Computed values

clean W(110) surface, tetrakis(dimethylamido)hafnium adsorbed on a full inhibitor layer of (diethylamino)trimethylsilane (bound by SiMe3(NEt2) → SiC7H18N* + ½ H2; 2.0 per nm²), 1.48 nm² supercell
functional: transition-state theory on r2SCAN+rVV10
remark: not checked against measurements; with estimated vibrations
k$_{B}$ T² d ln k$_{des}$/dT for molecular desorption at 250 °C: 0.73 eV
log10(ν$_{des}$ / s⁻¹) for desorption of the intact molecule at 250 °C: 19.1
base-10 logarithm of the rate constant for desorption of the intact molecule in s⁻¹ at 150 °C: 10.4
base-10 logarithm of the rate constant for desorption of the intact molecule in s⁻¹ at 250 °C: 12.1

non-crystalline SiO$_{2}$ with 4.1 surface OH groups per square nanometer, benzenethiol adsorbed, 1.45 nm² supercell
functional: transition-state theory on optB88-vdW//r2SCAN+rVV10
remark: not checked against measurements; one patch of a glass that a learned potential made; the slab has a lower form
k$_{B}$ T² d ln k$_{des}$/dT for molecular desorption at 250 °C: 1.05 eV
base-10 logarithm of the rate constant for desorption of the intact molecule in s⁻¹ at 150 °C: 4.9
base-10 logarithm of the rate constant for desorption of the intact molecule in s⁻¹ at 250 °C: 7.3
base-10 logarithm of the rate constant for desorption of the intact molecule in s⁻¹ at 350 °C: 8.9
base-10 logarithm of the rate constant for desorption of the intact molecule in s⁻¹ at 450 °C: 10.1

amorphous Si$_{3}$N$_{4}$ with surface densities of 4.3 NH$_{2}$ and 4.3 NH per nm², WCl5 adsorbed on a full inhibitor layer of acetylacetone (enol) (bound by Hacac + NH2* → C5H7O2* + NH3; 3.4 per nm²), less one molecule per cell,, 1.16 nm² supercell
functional: transition-state theory on r2SCAN+rVV10
remark: not checked against measurements; one patch of a glass that a learned potential made; the slab has a lower form; with estimated vibrations
k$_{B}$ T² d ln k$_{des}$/dT for molecular desorption at 400 °C: 1.71 eV
log10(ν$_{des}$ / s⁻¹) for desorption of the intact molecule at 400 °C: 19.0
base-10 logarithm of the rate constant for desorption of the intact molecule in s⁻¹ at 250 °C: 2.5
base-10 logarithm of the rate constant for desorption of the intact molecule in s⁻¹ at 400 °C: 6.1
base-10 logarithm of the rate constant for desorption of the intact molecule in s⁻¹ at 550 °C: 8.5

clean Ru(0001) surface, MoCl5 adsorbed on a full inhibitor layer of bis(dimethylamino)dimethylsilane (bound by SiMe2(NMe2)2 → SiC6H17N2* + ½ H2; 1.9 per nm²), 1.57 nm² supercell
functional: transition-state theory on rev-vdW-DF2//r2SCAN+rVV10
remark: not checked against measurements; the adsorbed precursor is ionized, so this holds only at about one per cell; with estimated vibrations
k$_{B}$ T² d ln k$_{des}$/dT for molecular desorption at 400 °C: 1.67 eV
base-10 logarithm of the rate constant for desorption of the intact molecule in s⁻¹ at 250 °C: 0.7
base-10 logarithm of the rate constant for desorption of the intact molecule in s⁻¹ at 400 °C: 4.3
base-10 logarithm of the rate constant for desorption of the intact molecule in s⁻¹ at 550 °C: 6.6

non-crystalline HfO$_{2}$ with 6.7 surface OH groups per square nanometer, trichloro(cyclopentadienyl)hafnium adsorbed on a full inhibitor layer of (dimethylamino)trimethylsilane (bound by SiMe3(NMe2) + H* → SiC3H9* + C2H7N; 2.5 per nm²), less one molecule per cell,, 1.19 nm² supercell
functional: transition-state theory on ωB97M-V//r2SCAN+rVV10
remark: not checked against measurements; one patch of a glass that a learned potential made; with estimated vibrations
k$_{B}$ T² d ln k$_{des}$/dT for molecular desorption at 250 °C: 1.56 eV
base-10 logarithm of the rate constant for desorption of the intact molecule in s⁻¹ at 150 °C: 1.4
base-10 logarithm of the rate constant for desorption of the intact molecule in s⁻¹ at 250 °C: 4.9
base-10 logarithm of the rate constant for desorption of the intact molecule in s⁻¹ at 350 °C: 7.3

non-crystalline Al$_{2}$O$_{3}$ with 7.2 surface OH groups per square nanometer, MoO2Cl2 adsorbed on a full inhibitor layer of butyltrihydroxysilane (bound by Si(nBu)(OH)3 + OH* → SiC4H11O3* + H2O; 3.6 per nm²), less one molecule per cell,, 1.11 nm² supercell
functional: transition-state theory on rev-vdW-DF2//r2SCAN+rVV10
remark: not checked against measurements; one patch of a glass that a learned potential made; the reference layer relaxed to a lower form; the slab has a lower form; with estimated vibrations
k$_{B}$ T² d ln k$_{des}$/dT for molecular desorption at 400 °C: 0.69 eV
base-10 logarithm of the rate constant for desorption of the intact molecule in s⁻¹ at 250 °C: 10.6
base-10 logarithm of the rate constant for desorption of the intact molecule in s⁻¹ at 400 °C: 12.2
base-10 logarithm of the rate constant for desorption of the intact molecule in s⁻¹ at 550 °C: 13.1